amorphous InGaZnO4 of low density (4.75 g/cm³), In atom (bonded to 5 O; 3.30 Å from the defect) at an O vacancy holding two H (charge 0; as two H on metals; the missing O was bonded to 2 In, 1 Ga and 1 Zn; nearest metals Zn at 2.0 Å, Ga at 2.4 Å, In at 2.5 Å, In at 2.5 Å and Ga at 3.3 Å) | r2SCAN meta-GGA (remark: such values missed their lab check, which had only other elements; a learned potential made the glass) | C_Q (e²qQ/h) of ¹¹⁵In 204 MHz | quadrupolar asymmetry 0.75